Computed values

a rhombohedral RbLuSe2 (0001)/tetragonal CuInSe2 (101) heterostructure was studied in r2SCAN+rVV10 with HSE06 band edges, where its valence band discontinuity ΔEv (positive if higher in RbLuSe2) equals 0.68 eV and its conduction band discontinuity ΔEc (positive if higher in RbLuSe2) equals 2.60 eV.
Within r2SCAN+rVV10, a film of cubic Pt (110) on W (110) (Im-3m) is found to have an ideal work of separation of 5.53 J m⁻², a smallest cross-interface atomic separation of 2.56 Å and a contact potential of 0.51 eV.